Calculated properties

La₃ZnGa₂ [#123] was studied in DFT (PBEsol), where its bulk modulus K equals 55 GPa.
In7P5Sb2 [R3m] was studied in PET-MAD-S 1.6 (machine-learned potential), where its bulk modulus K equals 57 GPa.
Within DFT (PBEsol), W₂Mo₂GeSi₇ [#99] is found to have a bulk modulus K of 220 GPa.
Within DFT (PBEsol), Ge₃SSe₂ [#15] is found to have a bulk modulus K of 68 GPa.
Within DFT (PBEsol), Mg₃VO₄ [#65] (remark: not the ground state) is found to have a bulk modulus K of 148 GPa.
Within DFT (PBEsol), CsLiMgS₂ [#12] is found to have a bulk modulus K of 31 GPa.
BaSrRhGe [#160] was studied in DFT (PBEsol), where its bulk modulus K equals 23 GPa.
NaGeAs [P3m1] was studied in PET-OMat-S (machine-learned potential), where its bulk modulus K equals 32 GPa.
Within PET-OMat-S (machine-learned potential), Ga₂AlP₂As [#164] is found to have a bulk modulus K of 81 GPa.
Within SevenNet-0 (machine-learned potential), RhCu₂Ga [#123] is found to have a bulk modulus K of 159 GPa.
Within HISS, TaRu₃Al₂ [#123] is found to have a bulk modulus K of 253 GPa.
Within DFT (PBEsol), Mg₂NiAu₃ [#166] is found to have a bulk modulus K of 121 GPa.
Within DFT (PBEsol), Sr2MgZr3N6 [C2/m] is found to have a bulk modulus K of 166 GPa.
Zr₃TiF₈ [#160] was studied in rVV10, where its bulk modulus K equals 57 GPa.
NaAlSe₂ [#160] was studied in DFT (PBEsol), where its bulk modulus K equals 50 GPa.
Within DFT (PBEsol), Co₃Pt₃Ni₂ [#69] is found to have a bulk modulus K of 246 GPa.